Computed values

DFT-r2SCAN predicts that Tc23Ni6Pd15 (Pm) has an elastic shear modulus of 98 GPa and an E-modulus of 260 GPa.

DFT-r2SCAN predicts that a (01-14) slab of Y3Cd2Ga4Ge2 (P-3m1, #164) has an E_surf of 0.87 J m-2.

DFT-r2SCAN gives beta-ZnB4O7 a volume of 7.5 A^3/atom.

DFT-HSE06 predicts that Ca26ThC27Se9 (P3m1, #156) has a formation enthalpy of -0.62 eV atom⁻¹.